DFT results

crystal; symmetry; case; method; volume [Å³/atom]
V2CO; P6_3/mmc, No. 194; -; HISS; 8.9
zinc fluorogermanate; P-31c, No. 163; -; OFR2; 11.4
MgHg2Zn2Te5; C222, No. 21; -; DFT (r2SCAN); 32.3
Mo2Ag2CuAl3; P4mm, No. 99; -; PET-OMat-S (machine-learned potential); 15.5
CsOsBr6; R-3m, No. 166; at 1 gigapascals; GAM; 35.9
Co2AgCu; I-4m2, No. 119; -; DFT (r2SCAN); 12.7
Fe5CoRh2; I4/mmm, No. 139; -; HISS; 13.0
Sc5Hf3O8; R-3m, No. 166; -; DFT (PBEsol); 11.0
SrMnNiGe2; C2; -; PET-OMat-S (machine-learned potential); 18.6
Mg4Ge3Se5Te2; R3m, No. 160; -3% equibiaxial strain in (0001); DFT (r2SCAN); 21.9
Mo2Co5NiAl4; I4/mmm, No. 139; -; r2SCAN+rVV10; 11.7
C4H10Se; P2_1, No. 4; at 3 gigapascals; rVV10; 7.8
Ba3Mg3In2Ga; P-62m, No. 189; -; SevenNet-0 (machine-learned potential); 33.0
TaAu; Cmme; -; DFT (r2SCAN); 17.6
HfV8Mo2W; P3m1, No. 156; -; DFT (PBEsol); 14.3
Pb3Mg2Se5; R-3m, No. 166; -; MACE-MPA-0 (machine-learned potential); 26.3